gas-phase reaction SiCl2I2 → SiCl2I + I by PBE0-D3(BJ) -> molar reaction enthalpy at 298 K 281.8 kJ mol⁻¹, entropy change on reaction at a temperature of 298 K and a pressure of 1 bar 145 J/(mol K)